First-principles data

[r²SCAN] ordered CdGe₀.₅Si₀.₅O₃ (R3), +1.6% [0001] uniaxial strain: unit-cell parameter a = 4.984 Å, c-axis lattice parameter = 15.25 Å, density = 6.403 g/cm^3, mean distance to the closest neighbouring atom = 1.893 Å, smallest first-neighbour distance of cadmium = 2.189 Å, largest Cd–ligand distance in the first coordination shell = 2.195 Å
[rev-vdW-DF2] Ge2Ga2Te5 (P-3m1), +1.2% biaxial strain in the (0001) plane: unit-cell parameter a = 4.171 Å, c-axis lattice parameter = 16.34 Å, density = 6.224 g/cm^3, mean distance to the closest neighbouring atom = 2.855 Å, smallest first-neighbour distance of tellurium = 2.763 Å, largest Te–ligand distance in the first coordination shell = 3.101 Å
[PBEsol] ZrSnTe4, sheet: unit-cell parameter a = 3.912 Å, b = 7.136 Å, mean distance to the closest neighbouring atom = 2.892 Å, thickness d from the bottommost to the topmost atom = 3.572 Å, smallest first-neighbour distance of tellurium = 2.883 Å, largest Te–ligand distance in the first coordination shell = 3.016 Å
[LDA] Ge₃N₄ (I4̄3d): unit-cell parameter a = 6.785 Å, density = 5.825 g/cm^3, mean distance to the closest neighbouring atom = 1.843 Å, smallest separation between any germanium atom and another atom = 1.843 Å; vs experiment: Ge3N4 (phase not stated): density = 5.2 g/cm³